formula; space group; case; theory; remark; lowest E_f (antisite pair) [eV]
KAuTe; P63/mmc; elements: metals; DFT-r2SCAN; another defect is cheaper; 2.23
monoclinic CoGe; C2/m; -; DFT-r2SCAN; another defect is cheaper; 1.90
CaAuSb; F-43m; elements: metals; DFT-r2SCAN; -; 3.59
Mn3Co4Al; I4/mmm; -; DFT-r2SCAN; -; -0.28
Zr3Mn3Sn2Si; P-62m; elements: metals; DFT-r2SCAN; -; 0.22
Y3NiSb3; P3m1; elements: metals; DFT-r2SCAN; another defect is cheaper; 6.30
Li4Ti5O12; C2/c; elements: metals; DFT-HSE06; -; -0.19
SnTe; P63/mmc; -; r²SCAN+rVV10; -; 1.61
Ag2HgSiSe4; Pc; elements: metals; r²SCAN+rVV10; -; 0.05
AcAl2; P6/mmm; elements: metals; DFT-PBEsol; another defect is cheaper; 3.47
Co2Ni5In; I4/mmm; elements: metals; DFT-r2SCAN; -; 0.17
CaNi2Al3; P6/mmm; elements: metals; DFT-r2SCAN; -; 0.69